Calculated properties

Task: estimate the DFT-PBE result for a neutral vacant Al site (Va_{Al}) (site 1 of 2) in Al1 As3 Ga2 (#156) (36-atom cell, from the pure elements) (remark: doubtful).
Answer: defect formation energy 3.7 eV

Q: What does DFT-PBE give for L10 CuNi (#123)?
A: The volume is 11 Å³/atom.

Task: estimate the DFT (LDA) result for tetragonal cesium superoxide (remark: doubtful).
Answer: density of states within about 0.4 eV of the Fermi level 1.318 states/eV per atom

Task: estimate the MACE-MPA-0 (machine-learned potential) result for the Co2 Ge1 Si1(001) surface (#4) (9.0 Å film).
Answer: surface energy 1.7 J/m2

Task: estimate the DFT-PBEsol result for CuAu-ordered GaAlAs2.
Answer: lattice constant a 4.012 Å, lattice constant c 5.667 Å, density 4.487 g/cm³, mean distance to the nearest neighbour 2.456 Å and mean distance from As to its 4 nearest neighbours 2.456 Å

Task: estimate the PET-OMat-S (machine-learned potential) result for the Ca1 N1 P1 Zr1(11-20) surface (#160) (3.5 Å film).
Answer: surface energy 0.7 J/m2

Q: What does DFT-PBEsol give for InMo (Pm-3m)?
A: The density of states within about 0.4 eV of the Fermi level is 1.068 states/eV per atom and the energy of mixing from Mo and In in the Im-3m structure is 535.8 meV/atom.

Task: estimate the DFT-PBE result for O substituting for N in GaAlNAs (Pmc21) (25% O).
Answer: lattice constant a 3.608 Å, lattice constant b 6.249 Å, lattice constant c 5.924 Å, mean distance from the doped site to its 4 nearest neighbours 2.087 Å and change in volume per atom 1.709 %

Task: estimate the PBE+D3(BJ) result for a sheet of BiSbBr6 (R3) (1 layer).
Answer: ionization energy 6.8 eV

Q: What does vdW-DF-cx give for a sheet of In6Se5S (Cm) (2 layers)?
A: The mean electron mass is 0.16 m_e.

Q: What does PBE+D4 give for a neutral vacant Al site (Va_{Al}) (site 3 of 3) in Al3 Ga1 O6 (#146) (40-atom cell)?
A: The net spin moment of the cell is 3 μB and the largest spin moment on one atom is 0.351 μB.

Q: What does DFT-PBE give for a (100) thin film of Al3 Li1 (about 10 Å thick)?
A: The density of states within about 0.2 eV of the Fermi level is 0.397 states/eV per atom.

Q: What does DFT-PBEsol give for a (110) thin film of GaBi (gallium bismuthide) (about 9 Å thick, with Sb for the outermost Bi)?
A: The mean distance to the nearest neighbour is 2.684 Å, the height between the outermost atoms is 7.102 Å and the distance from a replaced site to the nearest atom of the rest of the film is 2.667 Å.

Task: estimate the PBEsol+D3(BJ) result for I4 Mg1 Zn1 (#10).
Answer: mean electron mass 0.77 m_e

Q: What does PET-MAD-S 1.6+D3(BJ) (machine-learned potential) give for Ag2AlInW4O16 (P2)?
A: The bulk modulus is 111 GPa.

Task: estimate the WC result for a sheet of Bi4Sb4Se7STe4 (remark: doubtful).
Answer: ionization energy 5.7 eV